Computed values

Formula  Symmetry  Case  Method  Volume [Å³ per atom]
HfPtO4  Cmmm  started as P2/m  rev-vdW-DF2  11.8
AuSbSn4  R-3m  -  PBEsol  27.4
YVNO  P4/mmm  -  PET-OMat-S (machine-learned potential)  12.9
Pd5Pt2  C2/m  +1% equibiaxial strain in (001)  PBEsol  14.7
Co2Nb2TiW  I4mm  -  HISS  14.6
TiNiZn5  P4/mmm  +1.6% biaxial strain in the (001) plane  PBEsol  14.4
MnSi6  Cmcm  -  PET-OMat-S (machine-learned potential)  13.6
Cs3SO4F  I4/mcm  -  vdW-DF-cx  20.0
Ga4InP4Sb  Imm2  +2% equibiaxial strain in (001)  HSE06  23.3
AlMn2Pb  P4/mmm  -  PBEsol  16.4
Zn5HgSe3Te3  P3m1  at 1 GPa  LDA  24.9
Cr4CP3  C2  at 8 GPa  PET-MAD-S 1.6 (machine-learned potential)  10.5
wurtz-kesterite Ag2FeS4Si  -  spin-parallel state  PBEsol  19.9
Nb6W  I4/mmm  -  r2SCAN  17.6
In2Al3N3P2  R3m  +3% uniaxial strain along [0001]  PET-OMAD-S (machine-learned potential)  16.0
BaIrLa2  R-3m  -0.5% equibiaxial strain in (0001)  HSE06  41.6